Simulation summary

| Crystal | Symmetry | System | Method | Remark | Arrhenius activation energy of the Li net-transport diffusion coefficient (not the tracer one) at 300 °C [eV] | log₁₀ of the Li diffusivity for net mass transport (not the tracer diffusivity) in cm²/s at 100 °C | log₁₀ of the Li diffusivity for net mass transport (not the tracer diffusivity) in cm²/s at 300 °C | log₁₀ of the Li diffusivity for net mass transport (not the tracer diffusivity) in cm²/s at 400 °C |
|---|---|---|---|---|---|---|---|---|
| LiAl3 | Pm-3m | Li-rich by 0.2 at.% | RPBE + transition-state theory with r²SCAN vibrations | the same calculation in r2SCAN missed its lab check on diffusion in compounds; a lower path may exist | 1.75 | -22.7 | -15.1 | -12.8 |